Computed values

Q: What does DFT-r2SCAN give for N2SnZr in R3m, rhombohedral?
A: The magnetic moment is 0.00 μB per atom.

Q: What does DFT-r2SCAN give for AgBBe2F2O3 in R32, rhombohedral?
A: The formation energy is -2.58 eV per atom.

Q: What does r2SCAN+U give for BaF4Mo in I4/mcm, tetragonal?
A: The calculated band gap is 3.13 eV.

Q: What does DFT-PBE give for Cd6GdPd2 in R-3, rhombohedral?
A: The formation energy is -0.23 eV per atom.